PET-MAD-S 1.6 (machine-learned potential) predicts that TaCu5 in P4/mmm (remark: doubtful: it relaxed to a cell whose proportions differ from the given one's by over 8%) has a lowest optical phonon at the zone centre (negative if imaginary) of 93.93 cm⁻¹.